Within harmonic transition-state theory on rev-vdW-DF2, MoOI(ads) → MoO(ads) + I(ads) on hexagonal MoSi2(10-11) (Si termination) (remark: this method missed its lab check on barriers; the surface itself rearranges) is found to have a log10 of the backward rate constant in s⁻¹ (300 °C, per site at unit coverages) of 7.9.
Within harmonic transition-state theory on RPBE//rev-vdW-DF2, the reaction NH3* + Br* → NH2* + HBr* on Al-terminated γ-TiAl(110) is found to have a log10 of the backward rate constant in s⁻¹ (300 °C, per site at unit coverages) of 8.6.
Within harmonic transition-state theory on rev-vdW-DF2, the reaction SiHCl3* → SiCl3* + H* on Co/Si-terminated CoSi(100) precovered with 7.7 O per nm² (1.17 nm² cell) (remark: this method missed its lab check on clean surfaces' barriers; the surface itself rearranges; the layer rearranges into a lower form than its reference; an adsorbed state may be short-lived; the layer has a lower arrangement that the search missed; counts from the reactant's rearranged layer; the barrier may be too low, as DFT didn't follow the whole path) is found to have a log10 of the backward rate constant in s⁻¹ (300 °C, per site at unit coverages) of -0.6.
the elementary step Al(CH3CH(CH2)CH3)3Cl* → Al(CH3CH(CH2)CH3)2Cl* + CH3CH(CH2)CH3* over the Al-terminated (110) surface of Al3Ta was studied in harmonic transition-state theory on RPBE//rev-vdW-DF2 (remark: a pose with a barely broken bond is lower; an earlier saddle may be higher; only an estimate, as no saddle converged; further bonds break past the saddle), where its log10 of the backward rate constant in s⁻¹ (300 °C, per site at unit coverages) equals 4.8.
Within harmonic transition-state theory on RPBE//rev-vdW-DF2, N2(a) → 2 N(a) over Ir(211) predosed with F to 11.0 atoms/nm² (slab cell with a surface area of 1.09 nm²) (remark: the layer rearranges into a higher form than its reference, and a lower one may exist; the barrier may be too high, as the path starts above the reactants' lowest state) is found to have a log10 of the backward rate constant in s⁻¹ (300 °C, per site at unit coverages) of 7.1.
Within harmonic transition-state theory on optB88-vdW//rev-vdW-DF2, Al(CH3)3Cl* + Rh(CO)2* -> Al(CH3)2Cl* + Rh(CH3)(CO)2* on Al/Rh-terminated RhAl (110) (remark: the same calculation in rev-vdW-DF2 missed its lab check on barriers) is found to have a log10 of the backward rate constant in s⁻¹ (300 °C, per site at unit coverages) of 5.9.
Within harmonic transition-state theory on r2SCAN+rVV10//rev-vdW-DF2, the adsorbed-state dissociation Cu(CH3N(CH3)CH2C(CH3)O)* → Cu* + CH3N(CH3)CH2C(CH3)O* on θ-CuAl2(001) terminated by Al (remark: the same calculation in rev-vdW-DF2 missed its lab check on barriers; the surface itself rearranges; the saddle has no imaginary mode on a rigid slab) is found to have a log10 of the backward rate constant in s⁻¹ (300 °C, per site at unit coverages) of 5.0.
Within harmonic transition-state theory on r2SCAN+rVV10//rev-vdW-DF2, the dissociation of SiH3N(C(CH3)(NCH3))(CH3)* into SiH2N(C(CH3)(NCH3))(CH3)* and H* on Ru(10-11) (remark: the same calculation in rev-vdW-DF2 missed its lab check on barriers; it probably has a faster way to split; no saddle, as the path falls straight to the products; a reactant or product has no intact minimum) is found to have a log10 of the backward rate constant in s⁻¹ (300 °C, per site at unit coverages) of 6.7.
Within harmonic transition-state theory on optB88-vdW//rev-vdW-DF2, the reaction Al(CH3)3Cl* → Al(CH3)2Cl* + CH3* on W(110) (remark: the same calculation in rev-vdW-DF2 missed its lab check on barriers; the barrier may be far too high, as the path may not begin at the reactant's lowest pose; the path may not begin at the reactant's pose) is found to have a log10 of the backward rate constant in s⁻¹ (300 °C, per site at unit coverages) of -0.9.
Within harmonic transition-state theory on r2SCAN+rVV10//rev-vdW-DF2, the reaction Cu(P(CH3)3)(Cp)* + O* → Cu(cyclo[CCHCHCHCH])(P(CH3)3)* + OH* on Cu(111) (remark: the same calculation in rev-vdW-DF2 missed its lab check on barriers) is found to have a log10 of the backward rate constant in s⁻¹ (300 °C, per site at unit coverages) of 1.3.
the reaction H2* → 2 H* on Rh(211) precovered with 15.0 H per nm² (1.07 nm² cell) was studied in harmonic transition-state theory on RPBE//rev-vdW-DF2 (remark: getting through the layer probably has a higher barrier), where its log10 of the backward rate constant in s⁻¹ (300 °C, per site at unit coverages) equals 8.7 and its log10 of the reaction probability per collision from the gas (300 °C, if the layer doesn't block it) equals -3.1.
Within harmonic transition-state theory on rev-vdW-DF2, the reaction step IrCl(CO)3* + Al(CH3CH(CH2)CH3)2* → Ir(CO)3* + Al(CH3CH(CH2)CH3)2Cl* on IrAl(110) with both Al and Ir in the terminating layer (remark: this method missed its lab check on barriers; an adsorbate has partly split; only an estimate, as no saddle converged) is found to have a log10 of the backward rate constant in s⁻¹ (300 °C, per site at unit coverages) of 6.4.
the decomposition of chemisorbed or physisorbed SiI3 to surface-bound SiI2 and I on Ni/Si-terminated NiSi(111) was studied in harmonic transition-state theory on rev-vdW-DF2 (remark: this method missed its lab check on barriers; the surface itself rearranges; a bond is so stretched that an adsorbate may be little more than its pieces), where its log10 of the backward rate constant in s⁻¹ (300 °C, per site at unit coverages) equals 5.4.
Within harmonic transition-state theory on r2SCAN+rVV10//rev-vdW-DF2, the decomposition of surface-bound CCCC to 2 surface-bound C2 fragments on aluminum/cobalt-terminated CoAl(110) (remark: the same calculation in rev-vdW-DF2 missed its lab check on barriers; the program warned about an electronic state; the energy of spin polarization is rev-vdW-DF2's; the slab's lower magnetic state isn't used) is found to have a log10 of the backward rate constant in s⁻¹ (300 °C, per site at unit coverages) of 1.1.
the reaction Si2* → 2 Si* on Si-terminated NiSi2(111) was studied in harmonic transition-state theory on optB88-vdW//rev-vdW-DF2 (remark: the same calculation in rev-vdW-DF2 missed its lab check on barriers), where its log10 of the backward rate constant in s⁻¹ (300 °C, per site at unit coverages) equals 4.5.
Within harmonic transition-state theory on r2SCAN+rVV10//rev-vdW-DF2, the reaction Cl2* → 2 Cl* on Si-terminated C49-TiSi2(021) (axes a < c < b) (remark: the same calculation in rev-vdW-DF2 missed its lab check on barriers; no saddle, as the path falls straight to the products; a reactant or product has no intact minimum) is found to have a log10 of the backward rate constant in s⁻¹ (300 °C, per site at unit coverages) of -23.1.
WO2F2* → WOF2* + O* on the Si-terminated tetragonal WSi2(112) surface was studied in harmonic transition-state theory on RPBE//rev-vdW-DF2 (remark: the surface itself rearranges), where its log10 of the backward rate constant in s⁻¹ (300 °C, per site at unit coverages) equals 9.5.
Within harmonic transition-state theory on r2SCAN+rVV10//rev-vdW-DF2, the surface reaction SiH3SiHSiH3_ads → SiH3SiH_ads + SiH3_ads on CoSi2(111), Si termination (remark: the same calculation in rev-vdW-DF2 missed its lab check on barriers; the saddle has no imaginary mode on a rigid slab) is found to have a log10 of the backward rate constant in s⁻¹ (300 °C, per site at unit coverages) of 9.2.
the surface reaction MoF6* + Si* ⟶ MoF5* + SiF* on the Mo(110) slab was studied in harmonic transition-state theory on RPBE//rev-vdW-DF2 (remark: only an estimate, as no saddle converged; further bonds break past the saddle), where its log10 of the backward rate constant in s⁻¹ (300 °C, per site at unit coverages) equals -7.9.
Within harmonic transition-state theory on RPBE//rev-vdW-DF2, the reaction Al(dmap)Cl2* → AlCl2* + dmap* on Al/Ni-terminated NiAl(110) (dmap: 1-dimethylamino-2-propoxide) (remark: DFT didn't follow the whole path) is found to have a log10 of the backward rate constant in s⁻¹ (300 °C, per site at unit coverages) of 9.8 and a log10 of the reaction probability per collision from the gas (300 °C) of -13.9.
the reaction PF3* → PF2* + F* on Al-terminated RuAl(100) was studied in harmonic transition-state theory on r2SCAN+rVV10//rev-vdW-DF2 (remark: the same calculation in rev-vdW-DF2 missed its lab check on barriers; the saddle has no imaginary mode on a rigid slab), where its log10 of the backward rate constant in s⁻¹ (300 °C, per site at unit coverages) equals 7.5 and its log10 of the reaction probability per collision from the gas (300 °C) equals 0.0.
the reaction SiI3N(C(CH3)(NCH3))(CH3)* → Me-amd* + SiI3* on Ni-terminated δ-Ni2Si(100) (axes b < a < c) (Me-amd: N,N'-dimethylacetamidinate) was studied in harmonic transition-state theory on rev-vdW-DF2 (remark: this method missed its lab check on barriers; the path may rise further; only an estimate, as no saddle converged; further bonds break past the saddle), where its log10 of the backward rate constant in s⁻¹ (300 °C, per site at unit coverages) equals -4.4 and its log10 of the reaction probability per collision from the gas (300 °C) equals 0.0.
Within harmonic transition-state theory on optB88-vdW//rev-vdW-DF2, SiBrI2* → SiI2* + Br* on the Si-terminated NbSi2(10-12) surface (remark: the same calculation in rev-vdW-DF2 missed its lab check on barriers; the surface itself rearranges) is found to have a log10 of the backward rate constant in s⁻¹ (300 °C, per site at unit coverages) of 6.5.
SiH3I* ⟶ SiH3* + I* at the Si-terminated (011) facet of IrSi (lattice constants b < a < c) was studied in harmonic transition-state theory on RPBE//rev-vdW-DF2 (remark: the saddle has no imaginary mode on a rigid slab; it probably has a faster way to split; the saddle is mainly another motion than the bond's breaking), where its log10 of the backward rate constant in s⁻¹ (300 °C, per site at unit coverages) equals -1.2 and its log10 of the reaction probability per collision from the gas (300 °C) equals -5.9.
Within harmonic transition-state theory on optB88-vdW//rev-vdW-DF2, the reaction NH2* → NH* + H* on Si-terminated PtSi(011) (axes b < a < c) (remark: the same calculation in rev-vdW-DF2 missed its lab check on barriers; the surface itself rearranges) is found to have a log10 of the backward rate constant in s⁻¹ (300 °C, per site at unit coverages) of 3.2.
Within harmonic transition-state theory on RPBE//rev-vdW-DF2, the reaction Al(CH3)2BrCl* + TiBr3* → Ti(CH3)Br3* + Al(CH3)BrCl* on Al-terminated Al3Ti(110) (remark: the saddle is only one stage's, and another may be higher; DFT didn't follow the whole path) is found to have a log10 of the backward rate constant in s⁻¹ (300 °C, per site at unit coverages) of 1.1.
Within harmonic transition-state theory on r2SCAN+rVV10//rev-vdW-DF2, Al(CH3)3* + ScCl3* -> Al(CH3)3Cl* + ScCl2* on Al/Sc-terminated Al3Sc (111) (remark: the same calculation in rev-vdW-DF2 missed its lab check on barriers; an adsorbate has partly split; a lower minimum than the products' lies just after the saddle; only an estimate, as no saddle converged) is found to have a log10 of the backward rate constant in s⁻¹ (300 °C, per site at unit coverages) of 11.4.